DFT results

Nb3CrC4 (Pm-3m) was studied in HSE06 (remark: without LO-TO splitting), where its ω_max(Γ) equals 631 cm-1.